Crystal & Symmetry & Functional & Result \\
\hline
Ta$_3$Si & #139 & PBEsol & density of states within about 0.2 eV of the Fermi level 0.958 states/eV per atom; Drude plasma energy (mean over directions) 4.851 eV; Drude plasma energy (in the basal plane) 5.322 eV; Drude plasma energy (along c) 3.733 eV; resistivity times mean free path, ρλ (mean over directions) 9.699 10⁻¹⁶ Ω m²; resistivity times mean free path, ρλ (in the basal plane) 8.737 10⁻¹⁶ Ω m² \\
IrAl$_7$ & #65 & vdW-DF & density of states within about 0.2 eV of the Fermi level 0.319 states/eV per atom \\